DFT results

## Ba5Ag4Ge4 in Immm, #71
PBE results
calculated density: 5.84 g/cm³
energy above the convex hull of competing phases: 19 meV per atom
cohesive energy E_c: 3.11 eV/atom
D(E_F): 0.42 per eV per atom

## β-hafnium nitride iodide
r2SCAN+D4 results
calculated density: 8.46 g/cm³
energy above the convex hull of competing phases: 53 meV per atom

## Sc2In2Zr3N4 in R-3m, #166, nonmagnetic calculation
r2SCAN results
calculated density: 6.57 g/cm³
cohesive energy E_c: 6.01 eV/atom
D(E_F): 0.456 per eV per atom

## SrLuCuSe3 in Cmcm, #63
r2SCAN+rVV10 results
calculated density: 6.68 g/cm³
energy above the convex hull of competing phases: -36 meV per atom
cohesive energy E_c: 4.89 eV/atom

## copper diselenide in Pnnm, #58
r2SCAN results
calculated density: 6.27 g/cm³
cohesive energy E_c: 3.12 eV/atom
D(E_F): 0.47 per eV per atom

## Na3VO3S in R3c, #161
r2SCAN results
calculated density: 2.61 g/cm³
energy above the convex hull of competing phases: -7 meV per atom
cohesive energy E_c: 4.52 eV/atom

## AcBeGe in P-6m2
r2SCAN results
calculated density: 7.49 g/cm³
energy above the convex hull of competing phases: -37 meV per atom
cohesive energy E_c: 4.33 eV/atom
D(E_F): 0.29 per eV per atom

## Pb2BiF7 in Imm2, #44
PBEsol results
calculated density: 8.22 g/cm³

## Cs2KH3 in P4/mmm, #123
r2SCAN+rVV10 results
calculated density: 3.52 g/cm³
cohesive energy E_c: 1.85 eV/atom

## L12 Pt3In in Pm-3m, #221
PBE results
calculated density: 17.51 g/cm³
energy above the convex hull of competing phases: -44 meV per atom
cohesive energy E_c: 5.09 eV/atom
D(E_F): 0.86 per eV per atom
experiment: density = 18.33 g/cm³ (yixunite)

## potassium tetrafluoronickelate(II) in I4/mmm, #139
r2SCAN+rVV10 results
calculated density: 3.45 g/cm³
energy above the convex hull of competing phases: -5 meV per atom
cohesive energy E_c: 4.24 eV/atom

## VO(BO3) in P3, #143
r2SCAN results
calculated density: 1.90 g/cm³
energy above the convex hull of competing phases: 68 meV per atom
cohesive energy E_c: 6.14 eV/atom

## SrCCl in P-3m1, #164
r2SCAN+rVV10 results
calculated density: 2.12 g/cm³
cohesive energy E_c: 4.54 eV/atom

## Lu2HgS4 in P2/c, #13
r2SCAN+rVV10 results
calculated density: 6.50 g/cm³
cohesive energy E_c: 4.89 eV/atom

## Nd3Cu4Ge4 in Immm, #71
r2SCAN results
calculated density: 7.87 g/cm³
energy above the convex hull of competing phases: 15 meV per atom
D(E_F): 0.21 per eV per atom

## CsCu2ScBr6 in P-1, #2
r2SCAN+rVV10 results
calculated density: 4.32 g/cm³
energy above the convex hull of competing phases: 34 meV per atom
cohesive energy E_c: 3.55 eV/atom